Computed values

harmonic transition-state theory on r2SCAN+rVV10//rev-vdW-DF2 predicts that the decomposition of chemisorbed or physisorbed CH3CH(CH3)NCHCHN to surface-bound CH3CH(CH3)NCHCH and N on Ni/Si-terminated NiSi(111) (remark: the same calculation in rev-vdW-DF2 missed its lab check on barriers) has a log10 of the rate constant of the forward reaction in s⁻¹ at 200 °C of 1.7, a log10 of the rate constant of the forward reaction in s⁻¹ at 300 °C of 3.7, a log10 of the rate constant of the forward reaction in s⁻¹ at 400 °C of 5.0 and a lg(k_rev/s⁻¹) at 300 °C, site-normalised, unit coverages of -3.9.